First-principles data

RPBE//r2SCAN+rVV10 gives the reaction O-SiH(NMe2)2* + tBuOH → O-SiH(NMe2)(OtBu)* + HNMe2 (co-reactant's ligand exchange; following O-H* + SiH(NMe2)3 → O-SiH(NMe2)2* + HNMe2; the grafted Si is bonded to one O of the surface) on hydroxylated α-cristobalite SiO<sub>2</sub>(101) (single silanols, 4.9 OH/nm²) (1.63 nm² supercell) (remark: not checked against measurements) a ΔE<sub>ads</sub> of the pre-reaction complex (negative when bound) of 0.04 eV, a reaction energy after byproduct desorption, relative to the separated reactants of -0.35 eV, a reaction energy from separated reactants to separated products at the most favorable site found of -0.41 eV, an energy of the adsorbed products relative to the separated reactants, prior to desorption of -0.09 eV and a desorption energy E<sub>des</sub> of the gaseous product of -0.26 eV.